Computed values

- CaLa₂Ag [Immm]: r²SCAN mean atoms-in-molecules (AIM) charge on Ca 1.28 e, mean atoms-in-molecules (AIM) charge on La 0.13 e, mean atoms-in-molecules (AIM) charge on Ag -1.54 e
- MnCr₂HfS₆ [R3]: r²SCAN spin splitting between the valence band edges 0.51 eV, spin splitting between the conduction band edges 0.57 eV
- trivanadium pentoxide [P1̄]: r2SCAN+U shear modulus 92.1 GPa, elastic modulus (E) 241 GPa, Poisson ratio 0.31, ρ_calc 4.69 g/cc, B 211 GPa, elastic anisotropy (universal index) 0.24; vs observed: V3O5 (P2/c): density = 4.73 g/cm³; V3O5 (phase not stated): bulk modulus = 269 GPa (single crystal, isothermal, linear P-V fit to 5.5 GPa, static compression)
- ScPtCuAu [I-4m2]: r²SCAN reflectivity at 450 nm 52 %, reflectivity at 550 nm 58 %, reflectivity at 633 nm 55 %, reflectivity at 650 nm 54 %